Computed values

We ran HSE12s on a nanosheet of Be₂H₃BO₅ (space group P1) (thickness of 2 layers) (remark: doubtful) and found that its work function is 1.89 eV. When a Hf₅CN₄(100) slab (space group C2/m) (9.2 Å thick layer) is calculated with HSEsol, the work function is 4.08 eV. When a neutral Sc antisite on the Pt site (site 2 of 2) in ScPt₂Zn (space group I-4m2) (relative to the pure elements, supercell of 36 atoms) is calculated with HSE06 (remark: doubtful: it includes the strain energy of another functional's geometry), the defect formation energy is 0.87 eV. When Sc₆WSb₂ (space group P-62m) is calculated with MACE-MPA-0 (machine-learned potential), the lowest optical phonon at the zone centre (negative if imaginary) is 72.90 cm⁻¹. We ran HSE06 on neutral C in an interstitial position in D019 Co₃Pt (24-atom simulation cell) (remark: doubtful: the cells may be in different spin or electronic states, so their differences needn't come from the stated change) and found that its density of states within about 0.4 eV of the Fermi level is 0.320 states/eV per atom, its spin polarisation near the Fermi level is -27.16 %, its net spin moment of the cell is 37.61 μB and its largest spin moment on one atom is 2.208 μB. In experiments on Tl2CdGeSe4 (I-42m), the band gap is 1.71 eV (tetragonal). We ran HSE06 on Tl₂CdGeSe₄ (space group I-42m) and found that its calculated smallest direct gap is 1.272 eV. We ran HSE06 on a Nb₅IrRh₄(101) slab (space group P4/mmm) (5.6 Å thick layer) (remark: doubtful: it includes the strain energy of another functional's geometry) and found that its surface energy is 2.62 J/m2. We ran HSE06 on a vanadium substitutional on Si in CuSiO₃ (space group Pmma) (1 out of 8) (remark: not the ground state) and found that its calculated gap between filled and empty levels is 2.471 eV, its net spin moment of the cell is 9 μB and its largest spin moment on one atom is 0.799 μB. We ran PBEsol on Ba substituting for Y in YNbNi2Sn2 (space group R3m) (1 in 4) and found that its substitution energy is 2.63 eV. When ordered Cd₀.₇₅Hg₀.₂₅S (space group Pmn2₁) is calculated with PBEsol, the energy of formation is -0.54 eV/atom. We ran HSE06 on O substituting for N (site 1 of 2) in Al4N3P (space group Cmc21) (1 in 18) and found that its lattice constant a is 6.685 Å, its lattice constant b is 11.34 Å, its lattice constant c is 5.225 Å, its mean distance from the doped site to its 4 nearest neighbours is 2.008 Å and its change in volume per atom is -0.036 %. We ran optB86b-vdW on a zinc-blende ZnPo(110) slab (6.7 Å thick layer) (remark: doubtful: it includes the strain energy of another functional's geometry) and found that its surface energy is 0.35 J/m2.